DFT results

1. orthorhombic Sr2ScMn3O7 (space group Pmmm): PBE+U theoretical band gap on the k-point mesh, which may exceed the true gap (0 if below 0.1 eV) 0.00 eV
2. MgEu2BSi2 (space group Fddd): PBE+U theoretical band gap on the k-point mesh, which may exceed the true gap (0 if below 0.1 eV) 0.00 eV
3. tetragonal RbCaNi4As4 (space group P4/mmm): GGA-PBE theoretical band gap on the k-point mesh, which may exceed the true gap (0 if below 0.1 eV) 0.00 eV
4. hexagonal KMnZn3F9 (space group P-6c2): PBE+U theoretical band gap on the k-point mesh, which may exceed the true gap (0 if below 0.1 eV) 2.69 eV
5. orthorhombic Pb3Cr2O7 (space group Cmc21): r²SCAN theoretical band gap on the k-point mesh, which may exceed the true gap (0 if below 0.1 eV) 0.40 eV
6. ScFeSi3 (space group Cmmm): GGA-PBE theoretical band gap on the k-point mesh, which may exceed the true gap (0 if below 0.1 eV) 0.00 eV